Computed values

compound  symmetry  system  theory  remark  result
α-Al2O3  R-3c  germanium replacing aluminum paired with fluorine replacing oxygen, charge +1, spin 1/2, about C1 symmetry, nucleus: F with 3 Al at 1.82 to 2.12 Å, part of the defect, 2.3 Å from the atom with the most spin  HSE06  this charge is never the stable one; in a test radical the isotropic part was over 25% off the all-electron value  isotropic ¹⁹F hyperfine coupling constant 877 MHz; ¹⁹F dipolar hyperfine coupling T (A∥ = A_iso + 2T) 107 MHz
GaP(110) at zero adsorbate coverage  -  etch step (*P)2(*PH)GaF → the surface without it + GaF(g) (GaF leaving; once the site has reacted with 1 HF), 1.25 nm² slab cell  rev-vdW-DF2//r²SCAN+rVV10  not checked against measurements; a spin crossing wasn't calculated; a structure isn't fully relaxed; it's only for a move to another site; its electronic state is in doubt; the saddle may be that of another motion  kinetic barrier 2.70 eV; reverse barrier from the adsorbed products 1.19 eV
Ru  P63/mmc  Pd randomly substituted for Ru, concentration of 3.1 per 100 host sites  r²SCAN on PBEsol geometries  -  N(E_F) 0.85 states/(eV atom)
hydrogenated amorphous silicon, with 10% H (modelled as H12Si108)  -  reaction Si-Si + H2S → Si-SH + H-Si of one molecule with one Si-Si bond, at one 2.39 Å bond picked for a low transition state, with the attacked Si bonded to 4 Si, and the leaving Si to 4 Si at angles of 94°, 120° and 124° to the bond  PBE0-D3(BJ) on r²SCAN+rVV10 geometries  barely checked against measurements; a learned potential made the glass; other bonds change too; probably about 0.2 eV too low, to judge by coupled cluster on molecules  reaction barrier measured from the molecule's most stable state beside the bond 0.90 eV